Simulation summary

With HSE06, we obtain for a vacancy–H defect pair (V(Hf)–H(i)) in hafnon (hafnium orthosilicate) (remark: v_Hf–H_i(-5) may not be converged; shallow levels aren't counted) a lowest stable charge of -5 e.